Simulation summary

rhombohedral ordered Cs₀.₅K₀.₅F [R3̄m], on the lattice of CsAgF2 by LDA (remark: doubtful) -> directional harmonic mean hole mass ⟨1/m_h*⟩⁻¹ 2.086 m_e
monoclinic ordered Sn₀.₅Si₀.₅O₂ [Cc], +2.4% uniaxial strain along [010] by r²SCAN (remark: doubtful) -> directional harmonic mean hole mass ⟨1/m_h*⟩⁻¹ 3.791 m_e
willemite-II N₄Si₃, +3% uniaxial strain along [001], other dimensions held by GFN1-xTB (tight binding) (remark: doubtful) -> directional harmonic mean hole mass ⟨1/m_h*⟩⁻¹ 2.487 m_e
tetragonal K₂O₅Si₂ [I4₁/a], +2% biaxial strain in the (110) plane, other dimensions held by PBE+D3 (remark: doubtful) -> directional harmonic mean hole mass ⟨1/m_h*⟩⁻¹ 5.210 m_e
InGa4AlN6 [Cm], +2% biaxial strain in the (010) plane by PBEsol -> directional harmonic mean hole mass ⟨1/m_h*⟩⁻¹ 0.417 m_e, strain energy 10.32 meV atom⁻¹, average of the two in-plane principal stresses (tension taken as positive) 7.029 GPa
cubic LaO₆RbSrTe [F4̄3m] by PBE (remark: doubtful) -> directional harmonic mean hole mass ⟨1/m_h*⟩⁻¹ 2.011 m_e
tetragonal MgLaLuO₄ (magnesium lanthanum lutetium oxide) [I4mm] by PBE (remark: doubtful) -> directional harmonic mean hole mass ⟨1/m_h*⟩⁻¹ 2.342 m_e
rhombohedral HO₃Ta [R3̄] by RPBE (remark: doubtful) -> directional harmonic mean hole mass ⟨1/m_h*⟩⁻¹ 2.005 m_e
tetragonal As₂Ga₂InP [I4̄m2] by SCAN -> directional harmonic mean hole mass ⟨1/m_h*⟩⁻¹ 0.109 m_e
rhombohedral Hf₃SSe₅ [R3], +1% biaxial strain in the (0001) plane by LDA -> directional harmonic mean hole mass ⟨1/m_h*⟩⁻¹ 0.551 m_e
rhombohedral K₄CdP₂ (potassium cadmium phosphide) [R3̄m], +1.6% uniaxial strain along [11-20], other dimensions held by MS2 (remark: doubtful) -> directional harmonic mean hole mass ⟨1/m_h*⟩⁻¹ 2.364 m_e
cubic Ba₂O₆SSr [Fm3̄m] by r²SCAN (remark: doubtful) -> directional harmonic mean hole mass ⟨1/m_h*⟩⁻¹ 2.207 m_e
trigonal ordered Hg₀.₅Zn₀.₅S [P3m1], at 1 GPa by PBEsol -> directional harmonic mean hole mass ⟨1/m_h*⟩⁻¹ 0.183 m_e
MgCdPb2O4 [I4mm] by rVV10 (remark: doubtful: the gap is so narrow that the bands may be inverted) -> directional harmonic mean hole mass ⟨1/m_h*⟩⁻¹ 1.146 m_e
rhombohedral In₅Cl₉ (indium chloride) [R3̄c], +2.4% biaxial strain in the (0001) plane, other dimensions held by LAK (remark: doubtful) -> directional harmonic mean hole mass ⟨1/m_h*⟩⁻¹ 3.171 m_e
Si2N2O [Cmc21], -1.6% biaxial strain in the (001) plane by PBEsol+D3(BJ) (remark: doubtful) -> directional harmonic mean hole mass ⟨1/m_h*⟩⁻¹ 1.839 m_e
α-Ga₄GeO₈, -2% biaxial strain in the (010) plane by PBEsol -> directional harmonic mean hole mass ⟨1/m_h*⟩⁻¹ 3.266 m_e, strain energy 8.467 meV atom⁻¹, average of the two in-plane principal stresses (tension taken as positive) -6.001 GPa
orthorhombic NbVO₅ (niobium vanadium oxide) [Pmn2₁] by PBE+U -> directional harmonic mean hole mass ⟨1/m_h*⟩⁻¹ 2.280 m_e
trigonal YScInN₃ (yttrium scandium indium nitride) [P3m1] by PBEsol (remark: doubtful) -> directional harmonic mean hole mass ⟨1/m_h*⟩⁻¹ 0.417 m_e
rhombohedral INZr [R3̄m], -0.5% biaxial strain in the (0001) plane by PBE+D3(BJ) -> directional harmonic mean hole mass ⟨1/m_h*⟩⁻¹ 0.600 m_e, strain energy 0.764 meV atom⁻¹, average of the two in-plane principal stresses (tension taken as positive) -1.104 GPa
tetragonal N₂OZr₂ [I4/mmm] by PBE+U (remark: doubtful) -> directional harmonic mean hole mass ⟨1/m_h*⟩⁻¹ 0.726 m_e
YSc2InN4 [Pmmm], +1% biaxial strain in the (100) plane by PBEsol -> directional harmonic mean hole mass ⟨1/m_h*⟩⁻¹ 0.547 m_e, strain energy 2.929 meV atom⁻¹, average of the two in-plane principal stresses (tension taken as positive) 3.966 GPa
Rb4HgP2 [R-3m] by LDA -> directional harmonic mean hole mass ⟨1/m_h*⟩⁻¹ 1.698 m_e
Na2HfMoO6 [R3], +0.5% uniaxial strain along [1-100] by PBEsol (remark: doubtful) -> directional harmonic mean hole mass ⟨1/m_h*⟩⁻¹ 3.759 m_e
monoclinic GeN₈Si₄Sn [Pm], +2.4% uniaxial strain along [100] by GFN1-xTB (tight binding) -> directional harmonic mean hole mass ⟨1/m_h*⟩⁻¹ 2.303 m_e, strain energy 3.834 meV atom⁻¹, uniaxial normal stress (compression negative) 4.356 GPa
monoclinic O₆Si₂SnZn [C2/c], +2.25% biaxial strain in the (100) plane by PBEsol (remark: doubtful) -> directional harmonic mean hole mass ⟨1/m_h*⟩⁻¹ 6.569 m_e
trigonal C₄PbSi₃ [P3m1] by revTPSS (remark: doubtful: the gap is so narrow that the bands may be inverted) -> directional harmonic mean hole mass ⟨1/m_h*⟩⁻¹ 0.562 m_e
Sn6MgZnO8, sheet, +2% biaxial strain in its plane by PBEsol (remark: doubtful) -> directional harmonic mean hole mass ⟨1/m_h*⟩⁻¹ 6.138 m_e
Sr2CaHf3O9 [P4/mmm] by PBEsol (remark: doubtful) -> directional harmonic mean hole mass ⟨1/m_h*⟩⁻¹ 1.320 m_e
monoclinic Ge₃N₈Si₂Sn [Pm] by PBE+D3 (remark: doubtful) -> directional harmonic mean hole mass ⟨1/m_h*⟩⁻¹ 1.480 m_e
monoclinic Mg₅Zn₂O₇ (magnesium zinc oxide) [C2/m], +4.5% uniaxial strain along [010], other dimensions held by PBEsol -> directional harmonic mean hole mass ⟨1/m_h*⟩⁻¹ 2.157 m_e, strain energy 13.86 meV atom⁻¹, uniaxial normal stress (compression negative) 9.518 GPa
rutile-type F₂Ni by PBEsol -> directional harmonic mean hole mass ⟨1/m_h*⟩⁻¹ 5.779 m_e, maximum local spin moment 1.562 μB [observed: ordered moment = 2 μB (rutile, for Ni)]